According to RPBE, C on S's site next to interstitial H in 2H-MoS2 (space group P63/mmc) (2H polytype, at the measured lattice, charge -1, C3v symmetry) has a length of the defect's H-C bond of 1.093 Å.
At the HSE06 at r2SCAN's lattice level, H in an interstitial position (H_i) in 4H-carborundum (space group P63mc) (4H polytype, charge state +1, point group Cs) shows a length of the defect's H-C bond of 1.115 Å.